rhombohedral iron(III) selenide in R-3c, no. 167; r2SCAN meta-GGA; calculated density: 7.154 g/cc; average nearest-neighbor distance ⟨dNN⟩: 2.373 Å; lattice parameter a: 6.163 Å; lattice parameter c: 14.76 Å; average distance from the Se site to its 4 nearest neighbors: 2.380 Å
HfZrZnCuSn4 in Pmm2; r2SCAN meta-GGA; calculated density: 8.964 g/cc; average nearest-neighbor distance ⟨dNN⟩: 2.830 Å; lattice parameter a: 4.129 Å; b-axis length: 4.136 Å; lattice parameter c: 9.474 Å; average distance from the Zn site to its 12 nearest neighbors: 2.938 Å
monoclinic ordered Sn0.2Ge0.8Te in C2/m, no. 12; DFT (PBEsol); calculated density: 6.530 g/cc; average nearest-neighbor distance ⟨dNN⟩: 2.943 Å; lattice parameter a: 14.01 Å; b-axis length: 4.220 Å; lattice parameter c: 10.36 Å; lattice angle β of the conventional cell: 119.5 °
orthorhombic Pt2CuZn in Cmmm, no. 65; DFT (PBEsol); calculated density: 15.85 g/cc; average nearest-neighbor distance ⟨dNN⟩: 2.631 Å; lattice parameter a: 5.596 Å; b-axis length: 6.912 Å; lattice parameter c: 2.812 Å; shortest interatomic distance involving Pt: 2.631 Å
trigonal Ag2CuAl3 in P3m1, no. 156; r2SCAN meta-GGA; calculated density: 6.423 g/cc; average nearest-neighbor distance ⟨dNN⟩: 2.684 Å; lattice parameter a: 2.874 Å; lattice parameter c: 13.02 Å; average distance from the Al site to the atoms in its nearest-neighbour shell: 2.795 Å
orthorhombic Cu2ZnSiTe4 in Aem2, no. 39; r2SCAN meta-GGA; calculated density: 5.704 g/cc; average nearest-neighbor distance ⟨dNN⟩: 2.566 Å; lattice parameter a: 8.470 Å; b-axis length: 8.472 Å; lattice parameter c: 11.86 Å [experiment: Cu2ZnSiTe4 (tetragonal): density 5.795 g/cm³ (from X-ray cell)]
hexagonal BiTeF in P63mc, no. 186; r2SCAN+D3(BJ); calculated density: 7.328 g/cc; average nearest-neighbor distance ⟨dNN⟩: 2.693 Å; lattice parameter a: 4.160 Å; lattice parameter c: 10.75 Å; average distance from the Te site to its 3 nearest neighbors: 2.995 Å
NdPd2Pb2 in I4/mmm; DFT (PBEsol) (remark: not the ground state); calculated density: 10.62 g/cc; average nearest-neighbor distance ⟨dNN⟩: 2.857 Å; lattice parameter a: 4.720 Å; lattice parameter c: 10.83 Å; average distance from the Pb site to its 5 nearest neighbors: 2.720 Å